Calculated properties

monoclinic Ag2Te3 in #5, gap: HSE06, wavelength: 2000, thickness: 500; r²SCAN+rVV10 with independent particles and HSE06's gap, at 2000 nm; refractive index at 2000 nm, if that lies below the direct gap: 4.39; birefringence at 2000 nm, if that lies below the direct gap: 1.957